{"compound": "one C atom on free-standing graphene with a Stone-Wales defect", "method": "r²SCAN+rVV10", "remark": "r2SCAN+rVV10 missed the one such barrier measured; bonds of the sheet break open; only between two bound sites, not for getting free; leaving the opening costs more; changing places with one of the sheet's atoms may be far easier", "energy barrier for crossing the sheet from the most stable site [eV]": 3.19}
{"compound": "isolated Zr atom on substrate-free 1H-MoTe2 single layer with a through-thickness Te divacancy, one Te atom missing from each face at the same lateral site", "method": "HSE06+rVV10 on r²SCAN+rVV10 geometries", "remark": "not checked against measurements; leaving the opening costs more; at its deepest site the atom has taken the place of one Mo, which it pushed off", "barrier to cross the sheet from its most stable binding site [eV]": 1.60}